DFT results

neutral Rb atom interacting with a neutral Y atom in vacuum, lowest electronic state found, spin-unrestricted by scalar-relativistic r2SCAN → ⟨S**2⟩ at r = 0.3 Å 1.00, ⟨S**2⟩ at r = 0.35 Å 0.00, ⟨S**2⟩ at r = 0.4 Å 0.00, ⟨S**2⟩ at r = 0.45 Å 0.00, ⟨S**2⟩ at r = 0.5 Å 2.00, ⟨S**2⟩ at r = 0.6 Å 0.00
gas-phase reaction Mg(OiPr)2 → Mg(OH)(OiPr) + propene by transition-state theory on ωB97M-V//PBE0-D3(BJ) (remark: not checked against measurements) → log10 of the first-order rate coefficient at the high-pressure limit, in s⁻¹, at 200 °C -15.6, log10 of the first-order rate coefficient at the high-pressure limit, in s⁻¹, at 300 °C -10.5, log10 of the first-order rate coefficient at the high-pressure limit, in s⁻¹, at 400 °C -6.9
aqueous cleavage of the Si-O bond of SiH3-OSiH3 (a cluster model of hydrogen silsesquioxane) by water (helped by H3PO4), 3 further explicit waters, etchant at 1 mol/L, direct path with no adduct by PBE0-D3(BJ)/SMD//B3LYP-D4 (remark: this method missed its lab check; the change with temperature is unreliable) → log10 of the Eyring rate constant per bond (s⁻¹) at 80 °C and 1 M etchant 1.0, log10 of the Eyring rate constant per bond (s⁻¹) at 160 °C and 1 M etchant 1.5
gaseous Hf(OtBu)3, name: tris(tert-butoxo)hafnium by B2GP-PLYP-D3(BJ)//ωB97X-D3(BJ) (remark: not checked against measurements) → IP_vert 5.84 eV, adiabatic IP 5.54 eV, EA_v 0.33 eV, AEA 0.39 eV, VDE of the anion 0.45 eV